Computed values

GaAlN₂ [#26], hole-type charge carriers | PBEsol on HSE06 bands + SOC | total density-of-states effective mass at 300 K 2.4 m_e | effective density of states (300 K) 9.5 ×10¹⁹ per cm³ | modelled thermopower at 300 K for a carrier density of 1 × 10¹⁸ cm⁻³ 590 μV K⁻¹ | modeled maximum power factor at 300 K 25 μW/(cm K²) | ε∞ 4.60 | εs 8.8
CsAg3S2 [C2/m] | DFT-HSE06 | ε∞ 5.79 | refr. index 2.41 | optical anisotropy Δn 0.284 | below-bandgap Fresnel reflectance 0.170 | electronic polarizability 21.5 Å³ per formula unit
Sr₂FeO₃Cl [#129] | r²SCAN+U and HSE06 | low-frequency dielectric constant 15.0
TiAuGa [F-43m] | DFT-r2SCAN | ε∞ 22.3 | phonon contribution to the static permittivity 3.65 | refr. index 4.72 | optical anisotropy Δn 0.000 | below-bandgap Fresnel reflectance 0.423 | electronic polarizability 11.6 Å³ per formula unit